Relaxed structures from a DFT study of a free-standing 0.78 nm diameter [100] nanowire of Mo3Si (Pm-3n); 16 atoms per repeat

They can include metastable forms, forms that only their symmetry keeps from distorting, and reference structures, such as a clean host or a free molecule. Many lattices were held, and may come from another functional.

A wire (12 Mo and 4 Si atoms), relaxed in PBEsol:
16
Lattice="4.8891 0 0 0 18.1 0 0 -9.05 15.6751" pbc="T F F"
Si 2.445 5.037 5.031
Mo 1.256 2.769 5.2
Mo 3.633 2.769 5.2
Mo 0 5.11 5.883
Mo 2.445 6.479 7.253
Si 0 7.331 7.326
Mo 2.445 1.659 7.43
Si 0 2.416 7.363
Mo 2.445 4.055 7.389
Mo 0 4.974 8.308
Mo 1.222 2.772 9.59
Mo 3.667 2.772 9.59
Mo 1.189 7.163 9.594
Mo 3.7 7.163 9.594
Si 2.445 5 9.947
Mo 0 4.932 10.704

A wire (12 Mo and 4 Si atoms), relaxed in r2SCAN:
16
Lattice="4.8891 0 0 0 18.1 0 0 -9.05 15.6751" pbc="T F F"
Si 2.445 5.034 5.021
Mo 1.257 2.756 5.188
Mo 3.632 2.756 5.188
Mo 0 5.142 5.864
Mo 2.445 6.498 7.221
Si 0 7.341 7.329
Mo 2.445 1.616 7.402
Si 0 2.435 7.369
Mo 2.445 4.046 7.39
Mo 0 4.973 8.316
Mo 1.222 2.75 9.613
Mo 3.667 2.75 9.613
Mo 1.187 7.174 9.607
Mo 3.702 7.174 9.607
Si 2.445 4.993 9.927
Mo 0 4.961 10.747

A wire (12 Mo and 4 Si atoms, net moment 3.3 μB), relaxed in r2SCAN:
16
Lattice="4.8891 0 0 0 18.1 0 0 -9.05 15.6751" pbc="T F F"
Si 2.445 5.034 5.038
Mo 1.269 2.757 5.137
Mo 3.62 2.757 5.137
Mo 0 5.091 5.875
Si 0 2.415 7.347
Mo 2.445 6.488 7.272
Si 0 7.325 7.328
Mo 2.445 1.622 7.391
Mo 2.445 4.026 7.397
Mo 0 4.965 8.337
Mo 1.222 2.74 9.622
Mo 3.667 2.74 9.622
Mo 1.176 7.226 9.605
Mo 3.714 7.226 9.605
Si 2.445 5.016 9.948
Mo 0 4.971 10.74
